Calculated properties

- Ru(dmbd)(CO)3 adsorbed on Ru(0001) precovered with 0.6 dmbd per nm², 1.59 nm² cell, dmbd: 2,3-dimethylbutadiene: optB88-vdW//rev-vdW-DF2 (remark: the same calculation in rev-vdW-DF2 missed its lab check on clean surfaces; a ligand is bound by another atom than usual) adsorption energy (negative values indicate binding) -3.70 eV